DFT results

According to RPBE//rev-vdW-DF2, the (001) surface of RhSi (Pnma) (outer planes as cut: Si/Rh/Rh/Si at depths of 0.0/0.9/1.5/2.5 Å, axes: 5.6 × 3.1 × 6.4 Å) (remark: not checked against measurements) has a surface energy of 1.90 J/m2.
At the rev-vdW-DF2 level, an ordered monolayer of the thiol C11H24S (R-SH → RS* + ½ H2, R = undecyl) on bare Mo(110) (4.09 molecules per nm², 2 per cell) (remark: not checked against measurements) shows a reaction energy per molecule (from the uncoated surface and the gas, negative if favourable) of -3.33 eV, a reaction energy per area (from the uncoated surface and the gas, negative if favourable) of -13.6 eV/nm² and a work function of the uncoated surface of 4.83 eV.
At the r²SCAN level, an O atom (bonded to 4 In; 3.33 Å from the defect) at an O vacancy holding one H (charge +1; as H on metal; the missing O was bonded to 3 In; nearest metals In at 1.9 Å, In at 2.3 Å, In at 2.4 Å, In at 3.4 Å and In at 4.0 Å) in amorphous In2O3 (remark: such values missed their lab check; a learned potential made the glass) shows a quadrupole coupling C_Q of ¹⁷O of 4.62 MHz and a field-gradient asymmetry η of 0.41.
At the LAK on r2SCAN geometries level, an In atom (neighbours O at 2.05, 2.13, 2.13, 2.13 and 2.20 Å; nearest metal In at 3.24 Å; 4.84 Å from the defect) at an O vacancy (charge +1; the missing O was bonded to 3 In and 1 Zn; nearest metals In at 1.8 Å, In at 2.2 Å, Zn at 2.2 Å, In at 2.8 Å and In at 3.6 Å) in amorphous In-Zn oxide (In:Zn = 2:1) (remark: a learned potential made the glass; it may ionize in a larger cell; this form is never the stable one in HSE06) shows a net s spin on the atom (in its PAW sphere) of 0.003 electrons, a net p spin on the atom (in its PAW sphere) of 0.002 electrons and a net d spin on the atom (in its PAW sphere) of 0.001 electrons.